formula & system & theory & remark & result \\
\hline
isolated neutral Ar–Os atom pair & lowest-energy state found, with respect to the isolated atoms & scalar-relativistic r²SCAN & not checked against measurements & V(r = 0.7 Å) 605.4 eV; V(r = 0.8 Å) 365.5 eV; V(r = 0.9 Å) 224.1 eV \\
isolated neutral Na–Ar atom pair & lowest-energy state found, with respect to the isolated atoms & scalar-relativistic r²SCAN & not checked against measurements & V(r = 2.6 Å) 0.230 eV; V(r = 2.8 Å) 0.144 eV; V(r = 3 Å) 0.095 eV; V(r = 3.25 Å) 0.058 eV \\
an isolated pair of neutral Co and Cu atoms & lowest electronic state found, relative to the separate atoms & scalar-relativistic MP2 & not checked against measurements & V(r = 1.6 Å) 3.274 eV; V(r = 1.8 Å) -0.094 eV; V(r = 2 Å) -1.424 eV \\
isolated neutral Ca–Zr atom pair & lowest-energy state found, with respect to the isolated atoms & scalar-relativistic MP2 & not checked against measurements & V(r = 0.9 Å) 201.4 eV; V(r = 1 Å) 131.1 eV; V(r = 1.1 Å) 86.77 eV; V(r = 1.2 Å) 57.66 eV; V(r = 1.3 Å) 38.74 eV; V(r = 1.4 Å) 26.07 eV \\
an isolated pair of neutral B and Y atoms & lowest electronic state found, relative to the separate atoms & scalar-relativistic CCSD(T) & not checked against measurements & V(r = 1.5 Å) 3.293 eV; V(r = 1.6 Å) 1.648 eV; V(r = 1.8 Å) -0.158 eV; V(r = 2 Å) -1.586 eV \\
isolated neutral Ni–Au atom pair & lowest-energy state found, with respect to the isolated atoms & scalar-relativistic Hartree-Fock & not checked against measurements & V(r = 0.35 Å) 7801.8 eV; V(r = 0.4 Å) 5297.5 eV; V(r = 0.45 Å) 3727.4 eV; V(r = 0.5 Å) 2687.0 eV; V(r = 0.6 Å) 1424.6 eV; V(r = 0.7 Å) 778.1 eV \\
an isolated pair of neutral C and Ge atoms & lowest electronic state found, relative to the separate atoms & scalar-relativistic ωB97M-V & not checked against measurements & V(r = 0.4 Å) 786.8 eV; V(r = 0.45 Å) 556.2 eV; V(r = 0.5 Å) 399.5 eV; V(r = 0.6 Å) 217.8 eV; V(r = 0.7 Å) 126.7 eV; V(r = 0.8 Å) 76.85 eV \\
an isolated pair of neutral H and Zn atoms & lowest electronic state found, relative to the separate atoms & scalar-relativistic PBE0 & not checked against measurements & V(r = 0.25 Å) 407.2 eV; V(r = 0.3 Å) 261.9 eV; V(r = 0.35 Å) 175.0 eV; V(r = 0.4 Å) 121.2 eV; V(r = 0.45 Å) 86.59 eV; V(r = 0.5 Å) 63.57 eV \\
isolated neutral Nb–Te atom pair & lowest-energy state found, with respect to the isolated atoms & scalar-relativistic LDA & not checked against measurements & V(r = 1.4 Å) 49.62 eV; V(r = 1.5 Å) 31.96 eV; V(r = 1.6 Å) 19.68 eV; V(r = 1.8 Å) 5.109 eV; V(r = 2 Å) -1.552 eV; V(r = 2.2 Å) -4.287 eV \\
isolated neutral V–As atom pair & lowest-energy state found, with respect to the isolated atoms & scalar-relativistic MP2 & not checked against measurements & V(r = 0.6 Å) 695.9 eV; V(r = 0.7 Å) 418.6 eV; V(r = 0.8 Å) 263.0 eV; V(r = 0.9 Å) 165.9 eV; V(r = 1 Å) 104.4 eV; V(r = 1.1 Å) 66.87 eV \\
isolated neutral Al–Y atom pair & lowest-energy state found, with respect to the isolated atoms & scalar-relativistic PBE0 & not checked against measurements & V(r = 0.2 Å) 9527.3 eV; V(r = 0.25 Å) 5892.2 eV; V(r = 0.3 Å) 3836.4 eV; V(r = 0.35 Å) 2628.6 eV; V(r = 0.4 Å) 1884.7 eV; V(r = 0.45 Å) 1395.5 eV \\
isolated neutral Re–Pt atom pair & lowest-energy state found, with respect to the isolated atoms & scalar-relativistic MP2 & not checked against measurements & V(r = 0.45 Å) 7686.3 eV; V(r = 0.5 Å) 5385.9 eV; V(r = 1 Å) 305.7 eV \\
an isolated pair of neutral S and Xe atoms & lowest electronic state found, relative to the separate atoms & scalar-relativistic CCSD(T) & not checked against measurements & V(r = 2.6 Å) 0.765 eV; V(r = 2.8 Å) 0.437 eV; V(r = 3 Å) 0.212 eV; V(r = 3.25 Å) 0.072 eV \\
isolated neutral K–Te atom pair & lowest-energy state found, with respect to the isolated atoms & scalar-relativistic LDA & not checked against measurements & V(r = 2 Å) 2.688 eV; V(r = 2.2 Å) 0.023 eV; V(r = 2.4 Å) -1.357 eV; V(r = 2.6 Å) -2.015 eV \\
isolated neutral Cu–Sr atom pair & lowest-energy state found, with respect to the isolated atoms & scalar-relativistic r²SCAN & not checked against measurements & V(r = 0.6 Å) 994.0 eV; V(r = 0.7 Å) 550.8 eV; V(r = 0.8 Å) 310.9 eV; V(r = 0.9 Å) 184.2 eV; V(r = 1 Å) 113.5 eV; V(r = 1.1 Å) 71.60 eV \\
isolated neutral Cl–Hf atom pair & lowest-energy state found, with respect to the isolated atoms & scalar-relativistic LDA & not checked against measurements & V(r = 0.3 Å) 7145.1 eV; V(r = 0.35 Å) 4766.7 eV; V(r = 0.4 Å) 3297.4 eV; V(r = 0.45 Å) 2322.9 eV; V(r = 0.5 Å) 1659.3 eV; V(r = 0.6 Å) 900.3 eV \\
isolated neutral Be–K atom pair & lowest-energy state found, with respect to the isolated atoms & scalar-relativistic ωB97M-V & not checked against measurements & V(r = 0.3 Å) 835.6 eV; V(r = 0.35 Å) 584.5 eV; V(r = 0.4 Å) 421.2 eV; V(r = 0.45 Å) 312.9 eV; V(r = 0.5 Å) 239.7 eV; V(r = 0.6 Å) 152.4 eV \\
isolated neutral Xe–Re atom pair & lowest-energy state found, with respect to the isolated atoms & scalar-relativistic MP2 & not checked against measurements & V(r = 0.5 Å) 4298.3 eV; V(r = 0.6 Å) 2384.0 eV; V(r = 0.7 Å) 1379.2 eV; V(r = 0.8 Å) 823.2 eV; V(r = 0.9 Å) 514.1 eV; V(r = 1 Å) 330.9 eV \\
isolated neutral Na–Bi atom pair & lowest-energy state found, with respect to the isolated atoms & scalar-relativistic ωB97M-V & not checked against measurements & V(r = 0.25 Å) 8712.6 eV; V(r = 0.3 Å) 5612.0 eV; V(r = 0.35 Å) 3797.9 eV; V(r = 0.4 Å) 2665.9 eV; V(r = 0.45 Å) 1914.6 eV; V(r = 0.5 Å) 1398.1 eV \\
isolated neutral Si–Hf atom pair & lowest-energy state found, with respect to the isolated atoms & scalar-relativistic PBE0 & not checked against measurements; lacks spin-orbit coupling, which matters here & V(r = 0.9 Å) 183.5 eV; V(r = 1 Å) 117.5 eV; V(r = 1.1 Å) 75.16 eV; V(r = 1.2 Å) 47.91 eV; V(r = 1.3 Å) 30.65 eV; V(r = 1.4 Å) 19.43 eV \\
isolated neutral V–Pd atom pair & lowest-energy state found, with respect to the isolated atoms & scalar-relativistic Hartree-Fock & not checked against measurements & V(r = 0.25 Å) 10814.6 eV; V(r = 0.3 Å) 7060.3 eV; V(r = 0.35 Å) 4736.1 eV; V(r = 0.4 Å) 3310.4 eV; V(r = 0.45 Å) 2380.8 eV; V(r = 0.5 Å) 1756.4 eV \\
isolated neutral In–Hf atom pair & lowest-energy state found, with respect to the isolated atoms & scalar-relativistic CCSD(T) & not checked against measurements; lacks spin-orbit coupling, which matters here & V(r = 2 Å) 4.028 eV; V(r = 2.4 Å) -0.563 eV; V(r = 2.6 Å) -1.265 eV \\
isolated neutral Zn–Se atom pair & lowest-energy state found, with respect to the isolated atoms & scalar-relativistic ωB97M-V & not checked against measurements & V(r = 0.25 Å) 10372.4 eV; V(r = 0.3 Å) 6835.8 eV; V(r = 0.35 Å) 4506.6 eV; V(r = 0.4 Å) 3097.2 eV; V(r = 0.45 Å) 2220.8 eV; V(r = 0.5 Å) 1622.1 eV \\
isolated neutral Co–Ru atom pair & lowest-energy state found, with respect to the isolated atoms & scalar-relativistic Hartree-Fock & not checked against measurements & V(r = 1.3 Å) 29.71 eV; V(r = 1.4 Å) 21.10 eV; V(r = 1.5 Å) 15.21 eV; V(r = 1.6 Å) 10.49 eV; V(r = 1.8 Å) 5.066 eV; V(r = 2 Å) 2.185 eV \\
isolated neutral Cu–Cd atom pair & lowest-energy state found, with respect to the isolated atoms & scalar-relativistic MP2 & not checked against measurements & V(r = 1.4 Å) 25.38 eV; V(r = 1.5 Å) 15.94 eV; V(r = 1.6 Å) 9.875 eV; V(r = 1.8 Å) 3.454 eV; V(r = 2 Å) 0.830 eV; V(r = 2.2 Å) -0.155 eV \\
an isolated pair of neutral Cl and Pd atoms & lowest electronic state found, relative to the separate atoms & scalar-relativistic MP2 & not checked against measurements & V(r = 1.3 Å) 24.72 eV; V(r = 1.4 Å) 14.64 eV; V(r = 1.5 Å) 8.096 eV; V(r = 1.6 Å) 3.915 eV; V(r = 1.8 Å) -0.404 eV; V(r = 2 Å) -2.034 eV \\
isolated neutral Be–Si atom pair & lowest-energy state found, with respect to the isolated atoms & scalar-relativistic LDA & not checked against measurements & V(r = 1.2 Å) 10.18 eV; V(r = 1.3 Å) 6.561 eV; V(r = 1.4 Å) 3.877 eV; V(r = 1.5 Å) 1.687 eV; V(r = 1.6 Å) 0.117 eV; V(r = 1.8 Å) -1.573 eV \\
isolated neutral Ga–Ta atom pair & lowest-energy state found, with respect to the isolated atoms & scalar-relativistic ωB97M-V & not checked against measurements & V(r = 0.8 Å) 449.1 eV; V(r = 0.9 Å) 271.3 eV \\
isolated neutral Mg–Lu atom pair & lowest-energy state found, with respect to the isolated atoms & scalar-relativistic CCSD(T) & not checked against measurements & V(r = 2 Å) 3.953 eV; V(r = 2.2 Å) 2.277 eV; V(r = 2.4 Å) 1.158 eV; V(r = 2.6 Å) 0.357 eV; V(r = 2.8 Å) -0.066 eV; V(r = 3 Å) -0.250 eV \\
isolated neutral C–Au atom pair & lowest-energy state found, with respect to the isolated atoms & scalar-relativistic PBE0 & not checked against measurements & V(r = 0.5 Å) 746.9 eV; V(r = 0.6 Å) 418.9 eV; V(r = 0.7 Å) 236.9 eV; V(r = 0.8 Å) 135.4 eV; V(r = 0.9 Å) 78.41 eV; V(r = 1 Å) 45.48 eV \\
isolated neutral Kr–Lu atom pair & lowest-energy state found, with respect to the isolated atoms & scalar-relativistic ωB97M-V & not checked against measurements & V(r = 3.75 Å) 0.006 eV \\
isolated neutral H–Ge atom pair & lowest-energy state found, with respect to the isolated atoms & scalar-relativistic CCSD(T) & not checked against measurements & V(r = 0.6 Å) 43.13 eV; V(r = 0.7 Å) 25.77 eV; V(r = 0.8 Å) 14.84 eV; V(r = 0.9 Å) 7.884 eV; V(r = 1 Å) 3.461 eV; V(r = 1.1 Å) 0.680 eV \\